Calculated properties

monoclinic GaBrI2 (space group No. 12) by r²SCAN+D3(BJ) -> electron band mass 0.64 m0
tetragonal Bi3O4Br (space group No. 123) by LDA -> electron band mass 0.24 m0
NbRuBi (space group F-43m) by PBEsol -> electron band mass 0.30 m0
monoclinic Li3BiSe3S (space group No. 8) by LDA -> electron band mass 0.55 m0